Calculated properties

amorphous InGaZnO4 of low density (5.24 g/cm³), Zn atom (bonded to 4 O; 2.98 Å from the defect) at an O vacancy (charge 0; the missing O was bonded to 1 In, 1 Ga and 1 Zn; nearest metals Ga at 1.4 Å, Zn at 1.8 Å, In at 2.2 Å, Zn at 3.0 Å and In at 3.5 Å) by DFT (r2SCAN) (remark: not checked against measurements; a learned potential made the glass; with the core hole its sign may differ) → initial-state Zn 1s binding-energy shift (relative to its element's mean in the defect-free film) 0.29 eV, initial-state Zn 1s binding-energy shift (relative to the same atom without the defect) -0.11 eV